First-principles data

Compound; Space group; Case; expt.; Theory; Remark; Result
Cr1 S2(110) slab; I-42d; film 7.2 angstroms in thickness; -; DFT-LDA; -; total magnetic moment per atom 0.67 μB per atom
Mo1 Pt1(100) slab; Pmma; film 9.0 angstroms in thickness; -; GGA-PBE; -; E_vac − EF 5.13 eV
Au1 Si3 Sr1; I4mm; neutral nitrogen interstitial, +0.75% biaxial epitaxial strain on (001) (ordered-phase indexing), 25-atom simulation cell, elemental phases as reference; -; r2SCAN+D3(BJ); -; formation energy -0.31 eV
Ge1 O8 Sn3; C2/m; neutral oxygen-site vacancy (site 1 of 3), 36-atom supercell, elemental reference states; -; PBE+D3(BJ); doubtful: it includes the strain energy of another functional's geometry; formation energy 4.18 eV
Ga1 O3 Sc1(100) slab; C2/m; film 6.3 angstroms in thickness; -; GGA-PBE; doubtful: it includes the strain energy of another functional's geometry; surface energy σ 0.48 J/m²
Nb1 S3 Se1 W1; P3m1; neutral sulfur-site vacancy (site 3 of 3), supercell size: 24 atoms; -; rev-vdW-DF2; doubtful; D(E) averaged from about 0.4 eV below to about 0.4 eV above EF 0.435 states/eV per atom
w-BN(10-10) slab; -; film 11.0 angstroms in thickness; BN (cubic, F-43m): electron affinity -0.3 eV; HSE06@PBE; -; electron affinity 1.99 eV
C1 N1 Nb2(110) slab; P4/mmm; film 8.8 angstroms in thickness; -; GGA-PBE; doubtful: it includes the strain energy of another functional's geometry; surface energy σ 1.23 J/m²